Calculated properties

At the DD-r2SCAN level, Mg on Ga's site next to a vacancy of Ga in beta-Ga2O3 in C2/m (on the Ga site with 4 O neighbours at a mean 1.84 Å and the Ga site with 6 O neighbours at a mean 2.00 Å, net spin 2 μB at charge -2 and 1 μB at charge -3, in a metastable form at charge -2) (remark: the pair isn't bound at some charges; an unsure charge correction; its two charges lie on unlike sites) shows a mass-weighted displacement ΔQ between charge states -2 and -3 of 2.89 amu^½ Å and a ΔR_max between charge states -2 and -3 of 0.17 Å.

At the r2SCAN meta-GGA level, As incorporated on the O sublattice (As_O) in monoclinic HfO2 (4e site, 3 Hf + 1 O neighbors, mean distance 2.19 Å) shows a number of unpaired electrons in the -3 charge state of 0.0.

At the r2SCAN+rVV10 level, the etch step (*Si)2(*SiF)Si• + SF4(g) → (*Si)2(*SiF)SiF + SF3(g) (the dangling bond taking F from SF4) on Si(100)-(2×1), with one F on each dimer atom (1.18 nm² cell) (remark: a structure isn't fully relaxed) shows a Si–F distance of the newly created bond at the product geometry of 1.60 Å.

According to rev-vdW-DF2, atomic Rh adsorbed on Al/Rh-terminated RhAl(110) precovered with 11.9 Al per nm² (1.01 nm² of surface per periodic cell) has a q_ads (Bader) of -2.03 e, a change in surface work function after adsorption of -0.09 eV and a harmonic ν_max of the adsorbate of 150 cm^-1.

At the GGA-PBEsol level, ZrO2 in #14 (baddeleyite-type, a < b < c setting, β = 99°, relaxed (pure) shear on the (011)[100] slip system) shows a true shear stress at a shear strain of 1.4% of 1.31 GPa, a true shear stress at a shear strain of 3.5% of 3.21 GPa, a true shear stress at a shear strain of 7% of 6.19 GPa, a true shear stress at a shear strain of 10.5% of 8.96 GPa, a true shear stress at a shear strain of 12.2% of 10.2 GPa and a true shear stress at a shear strain of 14% of 11.5 GPa.

According to r2SCAN ΔSCF on HSE06 geometries, a C atom (bonded to 1 C at 1.52 Å and 3 Si at 1.97 to 1.98 Å; 1.6 Å from the defect's centre; 3.2 Å into the 4H-SiC from the interface at the C face (000-1) of 4H-SiC) at a Si vacancy (charge +2; 3.8 Å into the 4H-SiC from the interface at the C face (000-1) of 4H-SiC) in a stack of SiO2 on the polar faces of 4H-SiC (remark: atoms' shifts narrowly missed their lab check; one small model of the interface; atoms move off their sites) has a C 1s BE shift (reference: mean peak position inside defect-free 4H-SiC) of 1.94 eV.

At the r2SCAN ΔSCF level, the nearest metal to an H on metal at an O vacancy holding one H (charge -1; with two electrons trapped on metals) in amorphous In-Ga-Zn oxide (In:Ga:Zn = 5:1:3) (remark: not checked against measurements; a learned potential made the glass; without the cell's charged background, about 0.2 eV higher per unit of positive charge; most sites may ionize in a larger cell; most sites are probably less stable than at charge +1) shows a ΔEB(Zn 2p) averaged over the 7 sites with a first coordination shell of 3 O and 1 H, measured from the mean Zn value in the film without defects of -0.02 eV and a ΔEB(Zn 2p) averaged over the 3 sites with a first coordination shell of 4 O and 1 H, measured from the mean Zn value in the film without defects of -0.37 eV.

According to harmonic transition-state theory on optB88-vdW//rev-vdW-DF2, CH3OH* → CH3O* + H* on Ru(10-15) precovered with 1.2 dmpd nm⁻² (1.69 nm² cell, dmpd: 2,4-dimethylpentadienyl) (remark: the same calculation in rev-vdW-DF2 missed its lab check on clean surfaces' barriers) has a log10 of the forward rate coefficient in s⁻¹ at 200 °C of 9.8, a log10 of the forward rate coefficient in s⁻¹ at 300 °C of 10.4, a log10 of the forward rate coefficient in s⁻¹ at 400 °C of 10.8 and a log10 of the backward rate constant in site⁻¹ s⁻¹ at 300 °C and unit coverages of 2.7.

At the HISS level, V_Zn + H near the interface of an amorphous HfO2 film on amorphous InGaZn4O7 (at a depth of 2.2 Å in amorphous InGaZn4O7 from interface 1) (remark: one site in one model; the defect moves or rebonds away from this site; includes a wider rearrangement of the stack; a lower state of another sort isn't counted; the passivant doesn't stay bonded at the defect; not checked against measurements) shows an E_bind of H (isolated-atom reference, positive = stable against loss of the atom), same charge +1 with and without the atom of 4.29 eV.

According to HSE06 hybrid DFT, an Al–Al defect pair (Al_Si–Al_Si) in beta-Si3N4 in #176 (charge -1, spin 1/2, about Cs symmetry, nucleus: Si with 4 N at 1.69 to 1.75 Å, 3.43 Å from the atom with the most spin, mean of 4 alike) has a Voronoi spin population of the atom of 0.000 electrons, a p-orbital spin population in the atom's PAW sphere of -0.001 electrons and a d-projected spin magnetization within the atom's PAW sphere of 0.001 electrons.

At the binary-encounter-Bethe (BEB) theory on G0W0 levels//ωB97X-D3(BJ) level, gaseous MnBr(CO)2 (name: bromodicarbonylmanganese) (remark: not checked against measurements) shows a k_ion (Maxwellian electrons, kBT = 2 eV) of 6.6e-16 m³/s, a k_ion (Maxwellian electrons, kBT = 3 eV) of 4.2e-15 m³/s, a k_ion (Maxwellian electrons, kBT = 5 eV) of 2.2e-14 m³/s and a k_ion (Maxwellian electrons, kBT = 10 eV) of 1e-13 m³/s.

According to r2SCAN+rVV10, an isolated slab of 7 cation layers cleaved from bulk α-Al2O3 (corundum, R-3c) along the (0001) plane (indexed on a 4.8 × 4.8 × 13.0 Å cell, 2×2 cell, bare, doped with 2 N for O and 1 O vacancy per 78 Å² cell, dopants in the outermost cation layer) (remark: not checked against measurements) has an average number of cations coordinated to N of 4, an average bond length d_avg at the N site of 1.900 Å, a mean N Bader charge of -2.33 e, a minimum distance between nitrogen atoms of 3.60 Å, a closest N-to-O-vacancy distance of 2.32 Å and a change in bond vectors far from the dopant atoms (mean) of 0.00 Å.

According to r2SCAN+rVV10//rev-vdW-DF2, the surface reaction O2(ads) → 2 O(ads) on Rh(211) with 1.7 preadsorbed EtCp ligands per nm² (1.78 nm² of surface per periodic cell) (remark: the same calculation in rev-vdW-DF2 missed its lab check on clean surfaces' barriers; the slab's lower magnetic state isn't used; the clean surface's value is doubtful; the clean surface's cell may differ in width) has a ΔΔE_TS (covered − clean, each vs. gas phase) of -0.22 eV.

According to r2SCAN meta-GGA, an O atom (bonded to 1 In and 2 Ga; 2.71 Å from the defect) at an O vacancy (charge +2; the missing O was bonded to 1 In and 2 Ga; nearest metals Ga at 2.0 Å, In at 2.4 Å, Ga at 3.0 Å, Ga at 3.1 Å and Ga at 3.2 Å) in amorphous indium gallium zinc oxide with an atomic ratio of In:Ga:Zn = 1:2:1 (remark: not checked against measurements; a learned potential made the glass; without the cell's charged background, about 0.2 eV higher per unit of positive charge; with the core hole its sign may differ) has an initial-state contribution to the O 1s binding energy shift from the average over O atoms in the defect-free film of 0.04 eV and a ΔEB(O 1s, initial state) with respect to the same site in the defect-free cell of 0.43 eV.

At the rev-vdW-DF2 level, the reaction ZrI4* + SiI3* → ZrI3* + SiI4* on Si-terminated ZrSi2(021) (axes c < a < b) (remark: this method puts whole depositions too far uphill) shows a reaction energy with each species adsorbed separately of 0.20 eV.

According to r2SCAN meta-GGA, an O atom (of a hydroxyl; neighbours Ga at 1.86 Å (which has 5 O), Ga at 1.96 Å (6 O); H at 1.014 Å; 1.01 Å from the defect) at an O vacancy holding two H (charge +2; as one H on metal and a hydroxyl; the missing O was bonded to 1 In and 2 Ga; nearest metals Ga at 1.8 Å, Ga at 2.0 Å, In at 2.6 Å, In at 3.3 Å and In at 3.3 Å) in amorphous In-Ga oxide (In:Ga = 2:1) (remark: such values missed their lab check; a learned potential made the glass; includes a lasting rearrangement of the glass) has a ¹⁷O QCC (C_Q) of 5.49 MHz and an asymmetry ηQ of the quadrupole coupling tensor of 0.54.